Simulation summary

HfSnS4 (C2/c) by r²SCAN+rVV10 => ΔEf -1.18 eV atom⁻¹
cubic Fe2 Rh1 (Fd3̄m, #227) by SevenNet-l3i5 (machine-learned potential) (remark: without LO-TO splitting) => highest optical phonon frequency at Γ 462 cm-1
orthorhombic Al1 As2 B1 (Pmm2, #25), under biaxial strain of +1.5% in the (001) plane by SCAN+rVV10 => elastic strain energy 4.433 meV per atom, mean biaxial stress (tension positive) 2.654 GPa
tetragonal Co5 Fe1 Ge2 (I4/mmm, #139) by GGA-PBEsol => volume per atom 11.0 Å³ per atom
tetragonal C1 Ga4 N2 O1 (I4̄2m, #121) by r²SCAN => lowest zone-centre optic mode frequency (negative when imaginary) 170.2 cm-1, average electronic part of the relative permittivity 5.784, long-wavelength index of refraction (isotropic average) 2.405, birefringence Δn (ne − no) -0.002
monoclinic Cd2 S2 Se1 Te1 Zn2 (Cm, #8) by PET-OMat-S (machine-learned potential) => aggregate shear-wave velocity VS 1.988 km/s, Debye temperature derived from elastic moduli 223.1 K
trigonal Cs6 O1 S1 Te1 (P3m1, #156) by PBEsol+D3(BJ) => ΔEf -1.17 eV atom⁻¹
tetragonal Ge1 O1 Sc1 (P4/nmm, #129) by HSE => volume per atom 14.2 Å³ per atom